Simulation summary

PBEsol+D3(BJ) gives BaSr3Zn2 (P4mm, tetragonal) (uniaxially strained by -1% along [001]) a calculated band gap of 0.0 eV. PET-OMAD-S (machine-learned potential) gives PbGeP2 (I-42d) (remark: doubtful: the cell is unstable against strain in DFT) an elastic constant C11 of 104.2 GPa, an elastic constant C12 of 63.14 GPa, an elastic constant C13 of 37.66 GPa, an elastic constant C33 of 31.46 GPa and an elastic constant C44 of 12.12 GPa. optPBE-vdW predicts that ZrVMo (P3m1, trigonal) has a density of states within about 0.2 eV of the Fermi level of 1.165 states/eV per atom, a mean Fermi velocity of 3.203 10⁵ m/s, a Drude plasma energy (mean over directions) of 5.058 eV, a Drude plasma energy (in the basal plane) of 4.579 eV, a Drude plasma energy (along c) of 5.902 eV and a resistivity times mean free path, ρλ (mean over directions) of 7.951 10⁻¹⁶ Ω m². DFT-HSE06 gives CuZn2AlTe4 (I-42m, tetragonal) a calculated band gap of 2.2 eV. SCAN predicts that ZrNbAl4 (P6/mmm, hexagonal) has a volume of 17 Å³ per atom. DFT-r2SCAN gives CaHgO2 (R-3m, rhombohedral) a shear modulus (Hill average) of 16.01 GPa, a Young's modulus (Hill average) of 44.90 GPa, an elastic constant C11 of 97.99 GPa, an elastic constant C12 of 38.87 GPa and an elastic constant C13 of 56.89 GPa. vdW-DF predicts that K2NaIBr2 (Immm, orthorhombic) has a bulk modulus of 17 GPa. DFT-r2SCAN predicts that Al2CS (P-4m2, tetragonal) (at 4.5 GPa) has a lattice constant a of 3.402 Å, a lattice constant c of 5.065 Å, a density of 2.777 g/cm³, a mean distance to the nearest neighbour of 2.043 Å, a shortest distance from C to its first shell of neighbours of 1.952 Å and a longest distance from C to its first shell of neighbours of 1.952 Å.